Calculated properties

Formula	Space group	Case	Theory	Volume [A^3/atom]
CrWVO6	P-421m	-1.2% biaxial strain in the (001) plane	MACE-MPA-0 (machine-learned potential)	11